Formula, Space group, System, Method, Remark, Result
orthorhombic Ba3SiCl2, Immm, "Te incorporated on the Cl sublattice, substitution level 1/10", BEEF-vdW, doubtful: it includes the strain energy of another functional's geometry, substitutional energy 1.00 eV
(010) monoclinic InZnAgSe3 surface, Cm, 8.3 Å thin film, HSE06, -, "theoretical direct gap E_g,dir 2.120 eV"